a shorted capacitor of polar (Pca21) HfO2 (001) between NiSi2(110) electrodes (8 cation planes thick, fluorite-type NiSi2 strained to fit the film, abrupt single-domain model, polarization counted from cubic fluorite, polarized from bottom to top, with one O moved from the film's outermost layer into the electrode at the top interface, one per 79 Å², neutral cell) was studied in PBEsol on r2SCAN+rVV10 geometries (remark: the same calculation in r2SCAN+rVV10 missed its lab check; includes a change in the film far from the defect), where its O transfer energy from the film into the electrode equals 3.03 eV.